Simulation summary

InSbSeTe2, sheet, -0.5% biaxial strain in its plane
functional: DFT (LDA)
remark: doubtful
valence band maximum below the vacuum level: 5.58 eV